compound & system & functional & remark & result \\
\hline
amorphous oxide with a metal composition of In:Ga:Zn = 1:3:2 & Ga atom (bonded to 4 O; 3.98 Å from the defect) at interstitial H (charge +1; as a hydroxyl; nearest metals Ga at 2.3 Å, Zn at 2.4 Å, Zn at 2.7 Å, Zn at 2.7 Å and Ga at 3.2 Å) & HSE06 on r2SCAN geometries & such values missed their lab check; a learned potential made the glass & ⁷¹Ga quadrupolar coupling constant C_Q 31.8 MHz \\
a-InGaZnO₄ model prepared by cooling at 270 K/ps & Ga atom (bonded to 4 O at 1.84 to 1.89 Å), no defects, quench #8 & LAK on r2SCAN geometries & such values missed their lab check; a learned potential made the glass & ⁷¹Ga quadrupolar coupling constant C_Q 17.4 MHz \\
amorphous oxide with a metal composition of In:Ga:Zn = 1:3:6 & Ga atom (bonded to 4 O; to 5 O without the defect; 2.86 Å from the defect) at an O vacancy (charge +2; the missing O was bonded to 1 Ga and 3 Zn; nearest metals Zn at 2.1 Å, Zn at 2.4 Å, Ga at 2.5 Å, Ga at 2.9 Å and Zn at 3.2 Å) & LAK on r2SCAN geometries & such values missed their lab check; a learned potential made the glass; the structure isn't a minimum in HSE06; includes a lasting rearrangement of the glass & ⁷¹Ga quadrupolar coupling constant C_Q -21.1 MHz \\
amorphous Ga-Zn oxide (Ga:Zn = 5:1) & Ga atom (bonded to 4 O; 2.31 Å from the defect) at an O vacancy (charge +2; the missing O was bonded to 3 Ga; nearest metals Ga at 2.3 Å, Ga at 2.3 Å, Ga at 2.6 Å, Ga at 2.8 Å and Ga at 3.5 Å) & LAK on r2SCAN geometries & such values missed their lab check; a learned potential made the glass & ⁷¹Ga quadrupolar coupling constant C_Q -30.6 MHz \\
amorphous In-Ga-Zn oxide (In:Ga:Zn = 1:2:1) & Ga atom (bonded to 5 O at 1.88 to 2.04 Å) (the higher in coupling of 2 such), defect-free, quenched sample 4 & HSE06 on r2SCAN geometries & such values missed their lab check; a learned potential made the glass & ⁷¹Ga quadrupolar coupling constant C_Q 15.2 MHz \\
amorphous oxide with a metal composition of In:Ga:Zn = 3:1:1 & Ga atom (bonded to 4 O; 3.17 Å from the defect) at an O vacancy holding one H (charge +1; as H on metal; the missing O was bonded to 3 In; nearest metals In at 2.1 Å, In at 2.1 Å, In at 2.1 Å, Ga at 3.5 Å and In at 3.8 Å) & HSE06 on r2SCAN geometries & such values missed their lab check; a learned potential made the glass & ⁷¹Ga quadrupolar coupling constant C_Q -19.1 MHz \\
amorphous In-Ga-Zn oxide (In:Ga:Zn = 1:4:1) & Ga atom (bonded to 5 O at 1.85 to 2.12 Å), defect-free, quenched sample 2 & HSE06 on r2SCAN geometries & such values missed their lab check; a learned potential made the glass & ⁷¹Ga quadrupolar coupling constant C_Q 11.2 MHz \\
amorphous-phase Ga₂O₃ & Ga atom (neighbours O at 1.86, 1.93, 1.95, 1.96 and 2.00 Å; nearest metal Ga at 2.81 Å; 2.33 Å from the defect) at interstitial H (charge +1; as a hydroxyl; nearest metals Ga at 2.3 Å, Ga at 2.3 Å, Ga at 2.8 Å, Ga at 2.8 Å and Ga at 3.2 Å) & r2SCAN meta-GGA & such values missed their lab check; a learned potential made the glass & ⁷¹Ga quadrupolar coupling constant C_Q 9.4 MHz; asymmetry ηQ of the quadrupole coupling tensor 0.53 \\
amorphous In-Ga-Zn oxide (In:Ga:Zn = 2:2:1) & Ga atom (bonded to 4 O; 2.59 Å from the defect) at interstitial H (charge -1; as H on metal; nearest metals In at 2.0 Å, Ga at 2.1 Å, In at 2.2 Å, Ga at 2.6 Å and Ga at 3.0 Å) & HSE06 on r2SCAN geometries & such values missed their lab check; a learned potential made the glass; usually not the lowest form at this charge & ⁷¹Ga quadrupolar coupling constant C_Q -19.2 MHz \\
a-GaZnO (Ga:Zn = 2:1) & Ga atom (with a share of the trapped electrons; neighbours O at 1.90, 1.95 and 1.95 Å; nearest metal Ga at 2.50 Å; 1.09 Å from the defect) at an O vacancy holding one H (charge -1; as H on metal; the missing O was bonded to 2 Ga and 2 Zn; nearest metals Ga at 1.1 Å, Ga at 1.7 Å, Zn at 2.5 Å, Ga at 3.2 Å and Zn at 3.4 Å) & LAK on r2SCAN geometries & such values missed their lab check; a learned potential made the glass; metals trap two of the electrons, and in HSE06 such forms are almost never as stable as charge +1; includes a lasting rearrangement of the glass & ⁷¹Ga quadrupolar coupling constant C_Q -27.1 MHz; asymmetry ηQ of the quadrupole coupling tensor 0.61 \\
amorphous oxide with a metal composition of In:Ga:Zn = 3:2:1 & Ga atom (bonded to 4 O at 1.82 to 1.90 Å), no defects, quench #1 & r2SCAN meta-GGA & such values missed their lab check; a learned potential made the glass & ⁷¹Ga quadrupolar coupling constant C_Q -15.9 MHz; asymmetry ηQ of the quadrupole coupling tensor 0.61 \\
a-InGaO (In:Ga = 3:1) & Ga atom (bonded to 4 O; 3.15 Å from the defect) at interstitial H (charge -1; as a hydroxyl; nearest metals In at 2.6 Å, Ga at 2.8 Å, Ga at 2.8 Å, In at 2.9 Å and Ga at 3.0 Å) & LAK on r2SCAN geometries & such values missed their lab check; a learned potential made the glass; it may ionize in a larger cell; metals trap two of the electrons, and in HSE06 such forms are almost never as stable as charge +1 & ⁷¹Ga quadrupolar coupling constant C_Q 22.8 MHz \\
a-InGaO (In:Ga = 1:2) & Ga atom (bonded to 4 O; 2.71 Å from the defect) at interstitial H (charge +1; as a hydroxyl; nearest metals Ga at 2.4 Å, Ga at 2.4 Å, Ga at 2.7 Å, Ga at 2.8 Å and Ga at 3.0 Å) & r2SCAN meta-GGA & such values missed their lab check; a learned potential made the glass; includes a lasting rearrangement of the glass & ⁷¹Ga quadrupolar coupling constant C_Q -12.2 MHz; asymmetry ηQ of the quadrupole coupling tensor 0.79 \\
amorphous In-Ga oxide (In:Ga = 1:5) & Ga atom (bonded to 5 O at 1.81 to 2.30 Å), defect-free, quenched sample 1 & LAK on r2SCAN geometries & such values missed their lab check; a learned potential made the glass & ⁷¹Ga quadrupolar coupling constant C_Q -27.1 MHz \\
amorphous In-Ga-Zn oxide (In:Ga:Zn = 4:2:3) & Ga atom (bonded to 4 O; 3.96 Å from the defect) at interstitial H (charge -1; as a hydroxyl; nearest metals Zn at 2.3 Å, Zn at 2.3 Å, Zn at 2.5 Å, In at 2.7 Å and In at 3.1 Å) & HSE06 on r2SCAN geometries & such values missed their lab check; a learned potential made the glass; it may ionize in a larger cell; metals trap two of the electrons, and in HSE06 such forms are almost never as stable as charge +1 & ⁷¹Ga quadrupolar coupling constant C_Q 21.7 MHz \\
amorphous oxide with a metal composition of In:Ga:Zn = 1:1:4 & Ga atom (neighbours O at 1.79, 1.82 and 1.83 Å; H at 1.84 Å; nearest metal In at 3.15 Å; 1.84 Å from the defect) at an O vacancy holding one H (charge +1; as H on metal; the missing O was bonded to 2 Ga and 1 Zn; nearest metals Zn at 1.9 Å, Ga at 1.9 Å, Ga at 1.9 Å, Ga at 3.2 Å and Ga at 3.4 Å) & LAK on r2SCAN geometries & such values missed their lab check; a learned potential made the glass & ⁷¹Ga quadrupolar coupling constant C_Q 31.1 MHz; asymmetry ηQ of the quadrupole coupling tensor 0.62 \\